DFT results

formula; theory; remark; dielectric constant κ (static)
amorphous Ga₃₀Ge₈Se₅₅S₇; r2SCAN meta-GGA; a learned potential made the glass; 11.7
amorphous Zn35Sn30In20Si15 oxide; r2SCAN meta-GGA; a learned potential made the glass; 12.0